| Compound | Symmetry | System | Method | Result | experiment |
|---|---|---|---|---|---|
| magnesium gallium oxide Mg2Ga2O5 | C2/m, #12 | - | r²SCAN | density 5.00 g/cm³; energy relative to the most stable decomposition products 50 meV atom⁻¹; atomization energy per atom 5.06 eV/atom | - |
| indium zirconium nitride InZr3N5 | P-1, #2 | - | r²SCAN+rVV10 | density 6.28 g/cm³; energy relative to the most stable decomposition products 65 meV atom⁻¹; atomization energy per atom 6.38 eV/atom | - |
| GeTe (germanium monotelluride) | Cmcm, #63 | - | r²SCAN+rVV10 | density 5.39 g/cm³; energy relative to the most stable decomposition products 57 meV atom⁻¹; atomization energy per atom 3.29 eV/atom; density of states at the Fermi level 0.18 per eV per atom | GeTe (R3m): density 6.14 g/cm³, cohesive energy 589 kJ/mol (heats of formation) |
| gallium titanium nitride GaTiN2 | Amm2, #38 | - | r²SCAN | density 5.78 g/cm³; energy relative to the most stable decomposition products 68 meV atom⁻¹; atomization energy per atom 5.51 eV/atom; density of states at the Fermi level 0.21 per eV per atom | - |
| yttrium gold oxide YAu3O6 | C2/c, #15 | - | r²SCAN | density 9.18 g/cm³; energy relative to the most stable decomposition products -14 meV atom⁻¹; atomization energy per atom 4.27 eV/atom | - |
| silver copper oxide Ag2Cu3O4 | C2/m, #12 | - | r²SCAN+U | density 7.51 g/cm³; density of states at the Fermi level 0.017 per eV per atom | - |
| MnPdGa intermetallic | P63/mmc, #194 | - | r²SCAN | density 8.56 g/cm³; energy relative to the most stable decomposition products -31 meV atom⁻¹; atomization energy per atom 3.90 eV/atom; density of states at the Fermi level 0.31 per eV per atom | - |
| FeF5 | I41md | - | r²SCAN+U | density 3.43 g/cm³ | - |
| BeMnO2 | I-42d | - | r²SCAN+U | density 4.21 g/cm³; energy relative to the most stable decomposition products 64 meV atom⁻¹ | - |
| bismuth vanadium oxide BiV2O6 | P21/m, #11 | - | r²SCAN | density 6.23 g/cm³; energy relative to the most stable decomposition products 52 meV atom⁻¹; atomization energy per atom 5.42 eV/atom | - |
| Be4AlHC2O | P63mc, #186 | - | r²SCAN | density 2.16 g/cm³; energy relative to the most stable decomposition products 159 meV atom⁻¹; atomization energy per atom 5.05 eV/atom | - |
| Nb3Al | P4/mmm | - | r²SCAN | density 7.27 g/cm³; energy relative to the most stable decomposition products 64 meV atom⁻¹; atomization energy per atom 5.92 eV/atom; density of states at the Fermi level 0.61 per eV per atom | Nb3Al (A15, Pm-3n): density 7.3 g/cm³ |
| Ge3As2Se3 | P2, #3 | - | r²SCAN+rVV10 | density 4.87 g/cm³; energy relative to the most stable decomposition products 16 meV atom⁻¹; atomization energy per atom 3.50 eV/atom | - |
| YIF8 | P-1 | - | r²SCAN+rVV10 | density 4.41 g/cm³; energy relative to the most stable decomposition products 30 meV atom⁻¹; atomization energy per atom 4.11 eV/atom | - |
| ruthenium copper silicide RuCu3Si3 | P21/m, #11 | - | r²SCAN | density 6.99 g/cm³; atomization energy per atom 4.76 eV/atom; density of states at the Fermi level 0.214 per eV per atom | - |
| β-mercuric sulfide | F-43m, #216 | - | r²SCAN+rVV10 | density 7.54 g/cm³; atomization energy per atom 2.11 eV/atom; density of states at the Fermi level 0.004 per eV per atom | density 7.712 g/cm³ (sphalerite, 298 K, X-ray density), cohesive energy 95 kcal/mol (four-coordinate structure) |
| zirconium titanium nickel arsenide ZrTi2Ni3As | P1, #1 | nonmagnetic calculation | r²SCAN | density 7.23 g/cm³; atomization energy per atom 5.13 eV/atom; density of states at the Fermi level 0.702 per eV per atom | - |
| platinum germanide Pt3Ge5 | Pmn21, #31 | - | r²SCAN | density 10.97 g/cm³; energy relative to the most stable decomposition products 19 meV atom⁻¹; atomization energy per atom 4.92 eV/atom; density of states at the Fermi level 0.34 per eV per atom | - |
| SiTeSe | P21/c, #14 | - | r²SCAN+rVV10 | density 4.24 g/cm³; atomization energy per atom 3.63 eV/atom | - |
| Cu6ZnSn intermetallic | P21/m, #11 | - | r²SCAN | density 9.06 g/cm³; energy relative to the most stable decomposition products 33 meV atom⁻¹; atomization energy per atom 3.52 eV/atom; density of states at the Fermi level 0.29 per eV per atom | - |
| yttrium boride Y7B3 | P3, #143 | - | r²SCAN | density 4.48 g/cm³; energy relative to the most stable decomposition products 46 meV atom⁻¹; atomization energy per atom 4.98 eV/atom; density of states at the Fermi level 0.67 per eV per atom | - |
| barium gallium selenide Ba2GaSe3 | C2/m, #12 | - | r²SCAN | density 4.48 g/cm³; energy relative to the most stable decomposition products 32 meV atom⁻¹; atomization energy per atom 4.21 eV/atom | - |
| copper vanadium oxide Cu2VO5 | P-1, #2 | - | r²SCAN | density 4.87 g/cm³; energy relative to the most stable decomposition products 26 meV atom⁻¹; atomization energy per atom 4.80 eV/atom | - |
| copper titanium oxide Cu2TiO4 | P2, #3 | - | r²SCAN | density 5.37 g/cm³; energy relative to the most stable decomposition products 36 meV atom⁻¹; atomization energy per atom 5.24 eV/atom | - |